According to DFT-r2SCAN, the Si_Al defect (site 1 of 3) in h-TiAl2 (1 of 24 replaced) has a density of states within about 0.4 eV of the Fermi level of 0.427 states/eV per atom.
According to TM, Zn2Si (Fm-3m) has a volume of 16.1 Å³ per atom.
At the DFT-r2SCAN level, the neutral Vac_Ga defect in Y2ScGaN (yttrium scandium gallium nitride) (P4/mmm) (supercell of 30 atoms) shows a density of states within about 0.4 eV of the Fermi level of 0.644 states/eV per atom.
According to DFT-PBEsol, the (10-10) surface plane of FeCoSi (iron cobalt silicide) (P-62m) (slab thickness = 20.3 Å) has a magnetic moment of 0.92 μB per atom.
At the MS-PBEl level, the neutral F_i defect in Cu1 Ga1 O4 Si1 (I2_12_12_1) (supercell of 28 atoms) shows a net spin moment of the cell of 1 μB and a largest spin moment on one atom of 0.365 μB.
According to sX-LDA, the (11-20) surface plane of Al1 As4 B1 Ga2 (R3m) (slab thickness = 9.6 Å) has a computed smallest direct gap of 1.210 eV.
According to TASK, a two-dimensional crystal of F2 O2 U1 (R-3m) (3L) has an ionization energy of 9.20 eV.
According to r2SCAN+SOC, the (100) surface of Pd2Au2Bi (P4/mbm) (7.2 Å film) has a computed band gap of 0.00 eV.
According to DFT-HSE06, the (110) surface plane of intermetallic HfFeRhAl (F-43m) (slab thickness = 6.5 Å) has a density of states within about 0.2 eV of the Fermi level of 0.349 states/eV per atom, a spin polarisation near the Fermi level of 7.45 % and a largest spin moment on one atom of 2.614 μB.
According to LAK, the (101) surface plane of F1 H1 Sr1 (P4/nmm) (slab thickness = 13.3 Å) (remark: doubtful: it includes the strain energy of another functional's geometry) has a surface energy of 0.43 J/m².
At the DFT-HSE06 level, intermetallic MnCo3 (P-6m2) shows a computed band gap of 0.00 eV.
According to PBEsol+DMFT, MnSi2 (manganese silicide) (I4/mmm) has a largest lasting moment of a d shell in the paramagnet of 0.813 μB, a largest instantaneous moment of a d shell of 1.931 μB and a mass enhancement of the quasiparticles of 2.781.
At the DFT-PBEsol level, the (001) surface plane of Ta2TiO6 (tantalum titanium oxide) (P4_2/mnm) (slab thickness = 4.4 Å) shows a surface energy of 2.07 J/m².
At the HSE12s level, the (010) surface of LaCo2Zn5 (Immm) (3.6 Å film) (remark: doubtful: it includes the strain energy of another functional's geometry) shows a surface energy of 1.16 J/m².
According to DFT-PBEsol, the (001) surface of Co8Cu (I4/mmm) (5.2 Å film) has a work function of 4.86 eV.
According to DFT-HSE06, MgHg2S3 (Imm2) has a computed smallest direct gap of 1.504 eV.
According to AM05, alpha-Nb2C (Pnma) has a density of states within about 0.4 eV of the Fermi level of 0.496 states/eV per atom.
At the SOGGA level, the (100) surface plane of intermetallic Sc4IrBi2 (I4/mcm) (slab thickness = 11.0 Å) shows a computed band gap of 0.00 eV.
According to DFT-PBEsol, the (010) surface plane of Sr3Cu2O5 (strontium copper oxide) (Immm) (slab thickness = 3.9 Å) has a surface energy of 1.05 J/m².
According to AM05, Ga3FeN4 (P-43m) (remark: not the ground state; doubtful: it includes the strain energy of another functional's geometry) has a formation energy of -0.23 eV per atom.
According to DFT-r2SCAN, the (110) surface plane of WTiO4 (tungsten titanium oxide) (Pmc2_1) (slab thickness = 3.6 Å) has an ionization energy of 4.97 eV.
At the DFT-PBEsol level, the (11-20) surface of CsSrBr3 (R3c) (4.2 Å film) shows an ionization energy of 6.21 eV.
At the DFT-r2SCAN level, the neutral Vac_Pd defect (site 2 of 5) in intermetallic MnPd12Au3 (P4/mmm) (supercell of 32 atoms) shows a density of states within about 0.4 eV of the Fermi level of 1.032 states/eV per atom, a spin polarisation near the Fermi level of -11.25 % and a largest spin moment on one atom of 4.273 μB.
According to DFT-HSE06, In2Ga2Al3N7 (indium gallium aluminum nitride) (Cm) has a computed widest gap near the Fermi level of 2.589 eV and a computed gap between filled and empty levels of 2.589 eV.
At the DFT (LDA) level, the (100) surface of U2Co2In (P4/mbm) (11.0 Å film) (remark: doubtful: it includes the strain energy of another functional's geometry) shows a surface energy of 2.01 J/m².
According to SOGGA, the neutral Rh_La defect in intermetallic LaRhSn5 (P4/mmm) (28-atom supercell, elemental reference states) (remark: doubtful: it includes the strain energy of another functional's geometry) has a formation energy of 2.84 eV.
According to DFT-r2SCAN, a (100)-cut slab of intermetallic TiNi2Al5 (around 8 Å in thickness, indices relative to the ordered structure's axes, outermost Al exchanged for Si) has a density of states within about 0.2 eV of the Fermi level of 0.475 states/eV per atom.
According to vdW-DF3-opt1, TiCoGe (titanium cobalt germanide) (P6_3mc) has a density of states within about 0.2 eV of the Fermi level of 0.988 states/eV per atom.
At the DFT-r2SCAN level, the neutral Cs_i defect in B3 Cs1 H3 (Fm-3m) (28-atom supercell, elemental reference states) shows a formation energy of 4.13 eV.
According to DFT-r2SCAN, intermetallic MnAu2Ga (Fm-3m) has a lattice constant a of 6.407 Å.
According to DFT (LDA), intermetallic Fe3Al5 (P4/mmm) has a density of states within about 0.2 eV of the Fermi level of 0.634 states/eV per atom.
At the vdW-DF2 level, the (101) surface plane of ordered W1.5Mo0.5Cr (P4/mmm) (slab thickness = 11.6 Å) shows a work function of 4.52 eV.